crystal & functional & remark & adsorption energy referenced to the isolated gas-phase atom (negative if bound) [eV] \\
\hline
single Ge adatom on uncoated InAs(110) & HSE06+D3(BJ)//r2SCAN+rVV10 & not checked against measurements & -2.584 \\
single B adatom on the Re(0001) surface & PBEsol & not checked against measurements & -6.629 \\
a single V adatom on Au(111) & r2SCAN+rVV10 & this method missed its lab check on metal adatoms & -3.137 \\
a single Al adatom on Ni(111) under 1.5% of biaxial tension & RPBE & the same calculation in r2SCAN+rVV10 missed its lab check on metal adatoms & -3.511 \\